* OH-terminated m-HfO2(-111) (terminal OH: 2.3 nm⁻², bridging OH: 2.3 nm⁻²), Si atom (in C4H12NSi; bonded to 2 H and N, and to O of the surface) of the adsorbed product of the step O-H* + SiH2(NEt2)2 → O-SiH2(NEt2)* + HNEt2, adsorbed at an areal density of 0.76/nm²: r²SCAN+rVV10 (remark: the product may have lower forms) shortest bond length Si-H 1.49 Å, longest bond length Si-H 1.50 Å, bond length Si-N 1.80 Å, bond length Si-O (to the surface) 1.62 Å, height above the adsorbate-free surface's top heavy atom 0.9 Å
* hydroxyl-terminated wurtzite ZnO(0001) with bridging OH at a surface density of 5.6 nm⁻², Si atom (bonded to 3 H and Si, and to O of the surface) of intact adsorbed Si2H6, adsorbed at an areal density of 0.92/nm²: r²SCAN+rVV10 (remark: the slab has an unscreened polarization field; at best metastable, as a reacted form is lower; a bond of the surface opens) shortest bond length Si-H 1.49 Å, longest bond length Si-H 1.64 Å, bond length Si-Si 2.46 Å, bond length Si-O (to the surface) 1.69 Å, height above the adsorbate-free surface's top heavy atom 1.2 Å
* bare (10-10)-oriented β-Si3N4 surface, Si atom (bonded to 2 H and 2 Cl) of intact adsorbed SiH2Cl2, adsorbed at an areal density of 0.76/nm²: r²SCAN+rVV10 (remark: at best metastable, as a reacted form is lower) shortest bond length Si-H 1.46 Å, longest bond length Si-H 1.47 Å, shortest bond length Si-Cl 2.03 Å, longest bond length Si-Cl 2.27 Å, height above the adsorbate-free surface's top heavy atom 2.5 Å